r2SCAN+rVV10 run on Mo(110)-(2×1)-O (θ = 1/2, 3-fold hollow sites), surface Mo atom (bonded to 2 O and 10 Mo, and to Cl of the adsorbate; 1.1 Å below the adsorbate-free surface's top heavy atom; one of 2 alike) beside intact adsorbed TaCl5, surface coverage 0.89 nm⁻² (remark: at best metastable, as a reacted form is lower) finished: minimum Mo–O bond length = 2.04 Å, longest Mo–O bond length = 2.25 Å, minimum Mo–Mo bond length = 2.63 Å, maximum Mo–Mo bond length = 3.17 Å, bond length between surface Mo and adsorbate Cl = 2.60 Å